Simulation summary

Task: estimate the r²SCAN result for a Zn atom (bonded to 4 O; 3.45 Å from the defect) at an O vacancy holding one H (charge -1; as H on metal; the missing O was bonded to 2 In, 1 Ga and 1 Zn; nearest metals In at 1.3 Å, In at 2.1 Å, Ga at 2.3 Å, Zn at 2.7 Å and Ga at 3.4 Å) in InGaZnO4 (amorphous, quench rate = 3 K/ps) (remark: not checked against measurements; a learned potential made the glass; metals trap two of the electrons, and in HSE06 such forms are almost never as stable as charge +1; without the cell's charged background, about 0.2 eV higher per unit of positive charge; with the core hole its sign may differ).
Answer: initial-state chemical shift of the Zn 1s binding energy from its mean in the defect-free film 0.14 eV and initial-state Zn 1s core-level shift (CLS) from the same atom's binding energy in the pristine structure -0.01 eV